Calculated properties

compound	system	method	remark	shortest O–Ru bond length between adsorbate and surface [Å]	longest oxygen-oxygen bond length in the adsorbate [Å]
O3 on O-precovered Ru(0001) (9.8 O/nm²)	periodic surface cell of 1.02 square nanometres	rev-vdW-DF2	an adsorbed state may be short-lived; it may split as it lands	1.97	1.46